First-principles data

When CuBr (F-43m) at ambient pressure is measured, the longitudinal speed of sound is 3.33 km/s (single crystal, low temperature, resonant Brillouin scattering) and the Debye temperature is 207 K (300 K). DFT-PBEsol gives zinc-blende cuprous bromide (at 1.5 GPa) a Poisson's ratio (Hill average) of 0.411, a longitudinal speed of sound in a polycrystal of 3.743 km/s, a transverse speed of sound in a polycrystal of 1.452 km/s and an elastic Debye temperature of 176.8 K.
As measured, unstrained BAs (cubic, F-43m) has a Poisson's ratio of 0.22. As measured, unstrained BAs (zincblende, F-43m) has a Debye temperature of 800 K. DFT-PBEsol predicts that cubic boron arsenide (+3% biaxial strain in the (001) plane) has a Poisson's ratio (Hill average) of 0.121, a longitudinal speed of sound in a polycrystal of 7.427 km/s, a transverse speed of sound in a polycrystal of 4.877 km/s and an elastic Debye temperature of 655.8 K.
DFT-PBE gives rock-salt SrTe [Fm-3m] a Poisson's ratio (Hill average) of 0.241, a longitudinal speed of sound in a polycrystal of 3.554 km/s, a transverse speed of sound in a polycrystal of 2.075 km/s and an elastic Debye temperature of 203.7 K.
In experiments on AlSb (F-43m) at ambient pressure, the longitudinal speed of sound is 4.91 km/s and the transverse speed of sound is 2.84 km/s. In experiments on AlSb (zincblende, F-43m) at ambient pressure, the Poisson's ratio is 0.33 and the Debye temperature is 292 K (300 K). DFT-PBEsol gives AlSb [F-43m] (at 8 GPa) a Poisson's ratio (Hill average) of 0.353, a longitudinal speed of sound in a polycrystal of 5.105 km/s, a transverse speed of sound in a polycrystal of 2.433 km/s and an elastic Debye temperature of 275.1 K.
DFT-PBEsol gives NaCl-type rubidium hydride a Poisson's ratio (Hill average) of 0.206, a longitudinal speed of sound in a polycrystal of 2.993 km/s, a transverse speed of sound in a polycrystal of 1.821 km/s and an elastic Debye temperature of 202.1 K.
DFT-PBE predicts that CsCl-type IrAl (at 5 GPa) has a Poisson's ratio (Hill average) of 0.328, a longitudinal speed of sound in a polycrystal of 5.322 km/s, a transverse speed of sound in a polycrystal of 2.696 km/s and an elastic Debye temperature of 378.3 K.
Measurements on KI (Fm-3m) at ambient pressure find a Poisson's ratio of 0.3. DFT-PBEsol predicts that rock-salt potassium iodide (at 4 GPa) has a Poisson's ratio (Hill average) of 0.368.
DFT-PBEsol predicts that LiMgPdSb [F-43m] has a Poisson's ratio (Hill average) of 0.350.